Formula  Symmetry  Functional  Formation energy [eV/atom]
TiTa2Si2B4  No. 71  r2SCAN  -0.73